Simulation summary

Formula; System; Functional; Remark; Result
otherwise clean GaN(10-10) at ε∥ = +3.0%; "reaction NH3(g) + CH3* → NH2* + CH4(g) (exchange with a surface group; the molecule's H atom bonds to the surface group's C atom, and the rest of the molecule stays on the surface) at a surface Ga atom, next to an H-covered N atom, in-plane cell area 1.40 nm²"; transition-state theory on r²SCAN+rVV10; not checked against measurements; "log10(rate/s⁻¹) per free site from the gas at 1 Torr, 700 °C 2.3; log10(rate/s⁻¹) per free site from the gas at 1 Torr, 900 °C 2.3; log10(rate/s⁻¹) per free site from the gas at 1 Torr, 1100 °C 2.4; log10 of the rate coefficient in s⁻¹ for crossing the barrier out of the adsorbed state at 700 °C 5.8; log10 of the rate coefficient in s⁻¹ for crossing the barrier out of the adsorbed state at 900 °C 7.2; log10 of the rate coefficient in s⁻¹ for crossing the barrier out of the adsorbed state at 1100 °C 8.1"
gas-phase reaction HfCl3(NMe2) → HfCl2(NMe2) + Cl; -; r²SCAN-D4//PBE0-D3(BJ); not checked against measurements; DH_298 (bond dissociation enthalpy) 511.0 kJ/mol